Compound & Case & Method & Remark & Result \\
\hline
a-In–Ga–Zn–O with cation ratio In:Ga:Zn = 1:3:6 & Zn atom (bonded to 4 O; to 5 O without the defect; 2.61 Å from the defect) at an O vacancy with one H 2.3 Å away (charge -1; as H on metal; the missing O was bonded to 1 Ga and 3 Zn; the metals nearest to the vacant site are Ga at 1.5 Å, Zn at 1.7 Å, Zn at 1.7 Å, Zn at 2.6 Å and In at 3.4 Å) & LAK on r2SCAN geometries & such values missed their lab check; a learned potential made the glass; metals trap two of the electrons, and in HSE06 such forms are almost never as stable as charge +1 & quadrupole coupling C_Q of ⁶⁷Zn 17.2 MHz \\
gallium zinc oxide (amorphous, 1 Ga per 5 Zn) & Zn atom (bonded to 4 O; to 3 O without the defect; 3.46 Å from the defect) at an O vacancy holding one H (charge +1; as H on metal; the missing O was bonded to 2 Ga and 1 Zn; nearest metals Ga at 1.9 Å, Ga at 2.0 Å, Zn at 2.6 Å, Zn at 3.0 Å and Zn at 3.4 Å) & r²SCAN & such values missed their lab check; a learned potential made the glass; the sign means little, as η is near 1 & quadrupole coupling C_Q of ⁶⁷Zn 36.3 MHz; field-gradient asymmetry η 1 \\
amorphous In-Zn oxide (In:Zn = 1:5) & Zn atom (bonded to 5 O; 2.33 Å from the defect) at interstitial H (charge +1; as a hydroxyl; nearest metals Zn at 2.2 Å, Zn at 2.3 Å, Zn at 2.5 Å, Zn at 2.8 Å and Zn at 2.9 Å) & HSE06 on r2SCAN geometries & such values missed their lab check; a learned potential made the glass & quadrupole coupling C_Q of ⁶⁷Zn 22.2 MHz \\
amorphous In-Zn oxide (In:Zn = 2:1) & Zn atom (bonded to 4 O at 1.86 to 2.11 Å), defect-free, quenched sample 6 & HSE06 on r2SCAN geometries & such values missed their lab check; a learned potential made the glass & quadrupole coupling C_Q of ⁶⁷Zn -37.6 MHz \\
gallium zinc oxide (amorphous, 1 Ga per 1 Zn) & Zn atom (bonded to 4 O; 3.34 Å from the defect) at an O vacancy holding one H (charge +1; as H on metal; the missing O was bonded to 2 Ga and 1 Zn; nearest metals Zn at 1.9 Å, Ga at 2.0 Å, Ga at 3.1 Å, Zn at 3.3 Å and Zn at 3.5 Å) & r²SCAN & such values missed their lab check; a learned potential made the glass & quadrupole coupling C_Q of ⁶⁷Zn 25.8 MHz; field-gradient asymmetry η 0.53 \\
a-In–Ga–Zn–O with cation ratio In:Ga:Zn = 2:1:3 & Zn atom (bonded to 4 O; 2.47 Å from the defect) at an O vacancy (charge 0; the missing O was bonded to 2 In and 2 Zn; nearest metals In at 1.6 Å, Zn at 1.8 Å, In at 2.3 Å, Zn at 2.5 Å and Zn at 3.4 Å) & HSE06 on r2SCAN geometries & such values missed their lab check; a learned potential made the glass & quadrupole coupling C_Q of ⁶⁷Zn 30.2 MHz \\
amorphous Ga-Zn oxide (Ga:Zn = 1:2) & Zn atom (bonded to 5 O; 4.00 Å from the defect) at interstitial H (charge -1; as H on metal; nearest metals Zn at 1.6 Å, Zn at 1.6 Å, Ga at 3.0 Å, Zn at 3.5 Å and Zn at 3.6 Å) & LAK on r2SCAN geometries & such values missed their lab check; a learned potential made the glass; usually not the lowest form at this charge; includes a lasting rearrangement of the glass & quadrupole coupling C_Q of ⁶⁷Zn 18.7 MHz \\
amorphous In-Zn oxide (In:Zn = 1:2) & Zn atom (with a share of the trapped electrons; neighbours O at 1.95, 2.01 and 2.05 Å; nearest metal In at 2.56 Å; 4.64 Å from the defect) at interstitial H (charge -1; as a hydroxyl; nearest metals Zn at 2.5 Å, Zn at 2.7 Å, In at 2.8 Å, Zn at 2.8 Å and In at 3.1 Å) & HSE06 on r2SCAN geometries & such values missed their lab check; a learned potential made the glass; it may ionize in a larger cell; metals trap two of the electrons, and in HSE06 such forms are almost never as stable as charge +1; includes a lasting rearrangement of the glass & quadrupole coupling C_Q of ⁶⁷Zn -21.0 MHz; field-gradient asymmetry η 0.46 \\
indium zinc oxide (amorphous, 1 In per 3 Zn) & Zn atom (bonded to 4 O; 3.19 Å from the defect) at an O vacancy (charge 0; the missing O was bonded to 2 In and 2 Zn; nearest metals Zn at 1.8 Å, In at 2.2 Å, In at 2.2 Å, Zn at 2.4 Å and Zn at 3.1 Å) & HSE06 on r2SCAN geometries & such values missed their lab check; a learned potential made the glass; it may ionize in a larger cell & quadrupole coupling C_Q of ⁶⁷Zn 24.3 MHz \\
a-In–Ga–Zn–O with cation ratio In:Ga:Zn = 3:2:1 & Zn atom (bonded to 5 O at 1.96 to 2.20 Å), quenched sample no. 6, free of defects & r²SCAN & such values missed their lab check; a learned potential made the glass & quadrupole coupling C_Q of ⁶⁷Zn 30.2 MHz; field-gradient asymmetry η 0.78 \\